{"formula": "cubic Au", "sg": "Fm-3m", "case": "silver impurity atoms dissolved", "xc": "RPBE on r2SCAN geometries", "remark": "the same calculation in r2SCAN missed its lab check on differences between solutes", "equilibrium activation enthalpy of vacancy-assisted diffusion, with its most stable site as the zero of energy [eV]": 0.79}
{"formula": "cubic Al", "sg": "Fm-3m", "case": "cadmium impurity atoms dissolved", "xc": "PBEsol on r2SCAN geometries", "remark": "the same calculation in r2SCAN missed its lab check on differences between solutes", "equilibrium activation enthalpy of vacancy-assisted diffusion, with its most stable site as the zero of energy [eV]": 1.22}
{"formula": "hexagonal Ru", "sg": "P63/mmc", "case": "osmium impurity atoms dissolved", "xc": "PBEsol on r2SCAN geometries", "remark": "the same calculation in r2SCAN missed its lab check on differences between solutes", "equilibrium activation enthalpy of vacancy-assisted diffusion, with its most stable site as the zero of energy [eV]": 5.78}
{"formula": "hexagonal Zr", "sg": "P63/mmc", "case": "vanadium impurity atoms dissolved", "xc": "r2SCAN", "remark": "this method missed its lab check on differences between solutes", "equilibrium activation enthalpy of vacancy-assisted diffusion, with its most stable site as the zero of energy [eV]": 2.88}
{"formula": "cubic Ag", "sg": "Fm-3m", "case": "potassium impurity atoms dissolved", "xc": "optB86b-vdW on r2SCAN geometries", "remark": "the same calculation in r2SCAN missed its lab check on differences between solutes", "equilibrium activation enthalpy of vacancy-assisted diffusion, with its most stable site as the zero of energy [eV]": 1.20}
{"formula": "Os", "sg": "P63/mmc", "case": "dissolved Ca", "xc": "r2SCAN", "remark": "this method missed its lab check on differences between solutes", "equilibrium activation enthalpy of vacancy-assisted diffusion, with its most stable site as the zero of energy [eV]": 5.45}
{"formula": "cubic Mo", "sg": "Im-3m", "case": "cadmium impurity atoms dissolved", "xc": "PBEsol on r2SCAN geometries", "remark": "the same calculation in r2SCAN missed its lab check on differences between solutes", "equilibrium activation enthalpy of vacancy-assisted diffusion, with its most stable site as the zero of energy [eV]": 3.87}
{"formula": "hexagonal Hf", "sg": "P63/mmc", "case": "platinum impurity atoms dissolved", "xc": "r2SCAN", "remark": "this method missed its lab check on differences between solutes", "equilibrium activation enthalpy of vacancy-assisted diffusion, with its most stable site as the zero of energy [eV]": 3.24}
{"formula": "cubic Rh", "sg": "Fm-3m", "case": "bismuth impurity atoms dissolved", "xc": "RPBE on r2SCAN geometries", "remark": "the same calculation in r2SCAN missed its lab check on differences between solutes", "equilibrium activation enthalpy of vacancy-assisted diffusion, with its most stable site as the zero of energy [eV]": 2.94}
{"formula": "cubic W", "sg": "Im-3m", "case": "bismuth impurity atoms dissolved", "xc": "optB86b-vdW on r2SCAN geometries", "remark": "the same calculation in r2SCAN missed its lab check on differences between solutes", "equilibrium activation enthalpy of vacancy-assisted diffusion, with its most stable site as the zero of energy [eV]": 4.42}